Calculated properties

Al₂GeGa₅ [P3m1, no. 156] / PET-MAD-S 1.6 (machine-learned potential) / volume 21.8 Å³/atom
Sc4YN5 [R-3m] / LDA / volume 11.5 Å³/atom